{"compound": "Be/Si co-substituted GaN in the layered hexagonal phase, kept flat, with cation-site fractions of 25% and 25%, respectively", "system": "stress-free, Ga24Be12Si12N48 SQS supercell, one configuration", "method": "HSE06 on r2SCAN+rVV10 geometries", "remark": "not checked against measurements", "total energy relative to the wurtzite structure [meV per formula unit]": 482.0}